DFT results

trigonal UKRbCl6 (P-31c) by HSE → computed E_g^dir 3.33 eV
RbZnSbTe3 (Cmcm) by HSE → computed E_g^dir 0.41 eV, computed E_g^SOC 0.07 eV, computed smallest direct gap including spin–orbit coupling (SOC) 0.36 eV